DFT results

Tm(0001)/cubic Pr$_2$O$_3$(110) interface by r2SCAN+rVV10 with HSE06 band edges (remark: this method failed a lab check: a barrier's change between two metals on one substrate; 4f levels left out) => n-type Schottky barrier 0.584 eV, p-type Schottky barrier 4.46 eV
Ni$_3$S$_2$(10$\bar{1}$1)/Li$_2$O(111) interface, coincidence cell 2 by r2SCAN+rVV10 with HSE06 band edges (remark: this method failed a lab check: a barrier's change between two metals on one substrate) => n-type Schottky barrier 4.58 eV, p-type Schottky barrier 2.09 eV
Fm-3m Al(110) on Imma Ca3GeO(121) by r2SCAN+rVV10 with HSE06 band edges (remark: this method failed a lab check: a barrier's change between two metals on one substrate) => n-type Schottky barrier 0.837 eV, p-type Schottky barrier -0.228 eV
Cu(111) on HfO2(111) (baddeleyite structure) by r2SCAN+rVV10 with HSE06 band edges => n-type Schottky barrier 1.81 eV
ZrAl$_3$(001)/Na$_2$Se(111) interface by r2SCAN+rVV10 with HSE06 band edges (remark: this method failed a lab check: a barrier's change between two metals on one substrate) => n-type Schottky barrier 0.568 eV, p-type Schottky barrier 2.38 eV
Zn(0001) bonded to wolframite-type MgWO$_4$($\bar{1}$11) by r2SCAN+rVV10 with HSE06 band edges => n-type Schottky barrier 0.463 eV
tetragonal YSi$_2$(001)/La$_2$Si$_2$O$_7$(001) interface by r2SCAN+rVV10 with HSE06 band edges (remark: this method failed a lab check: a barrier's change between two metals on one substrate) => n-type Schottky barrier 2.52 eV, p-type Schottky barrier 4.43 eV
FeRh(100)/SrAgP(10$\bar{1}$0) interface by r2SCAN+rVV10 with HSE06 band edges (remark: this method failed a lab check: a barrier's change between two metals on one substrate) => n-type Schottky barrier 1.03 eV, p-type Schottky barrier -0.0848 eV
P63/mmc Ru(10-11) on I41/amd HfSiO4(110) by r2SCAN+rVV10 with HSE06 band edges (remark: this method failed a lab check: a barrier's change between two metals on one substrate) => n-type Schottky barrier 2.74 eV, p-type Schottky barrier 4.55 eV
Tl(10$\bar{1}$0)/Al$_6$Ge$_5$(10$\bar{1}$1) interface by r2SCAN+rVV10 with HSE06 band edges (remark: this method failed a lab check: a barrier's change between two metals on one substrate) => n-type Schottky barrier 0.411 eV, p-type Schottky barrier 0.397 eV
Al(100) contact to monolayer WSe$_2$ by r2SCAN+rVV10 with HSE06 band edges (remark: this method failed a lab check: a barrier's change between two contacts, against spectra) => n-type Schottky barrier 0.849 eV, p-type Schottky barrier 0.900 eV
Ni$_2$Si(100)/SrSiO$_3$(100) interface, coincidence cell 2 by r2SCAN+rVV10 with HSE06 band edges (remark: this method failed a lab check: a barrier's change between two metals on one substrate) => n-type Schottky barrier 2.53 eV, p-type Schottky barrier 3.93 eV
Al(111)/V$_2$O$_5$(001) interface by r2SCAN+rVV10 with HSE06 band edges (remark: this method failed a lab check: a barrier's change between two metals on one substrate) => n-type Schottky barrier 0.300 eV, p-type Schottky barrier 2.53 eV
HfSi$_2$/BeTe(001) Schottky junction by r2SCAN with HSE06 band edges (remark: this method failed a lab check: a barrier's change between two contacts on one III–V crystal; this method failed a lab check: a barrier's change between two nitrides or other such compounds on Si or Ge) => n-type Schottky barrier 1.32 eV, p-type Schottky barrier 1.09 eV
ZrSi2 on CdZnTe2(001) by r2SCAN with HSE06 band edges (remark: this method failed a lab check: a barrier's change between two contacts on one III–V crystal; this method failed a lab check: a barrier's change between two nitrides or other such compounds on Si or Ge) => n-type Schottky barrier 0.713 eV, p-type Schottky barrier 0.764 eV
V$_2$AlC(0001)/Cu$_2$CdGeS$_4$(010) interface by r2SCAN+rVV10 with HSE06 band edges (remark: this method failed a lab check: a barrier's change between two metals on one substrate) => n-type Schottky barrier 0.835 eV, p-type Schottky barrier 0.863 eV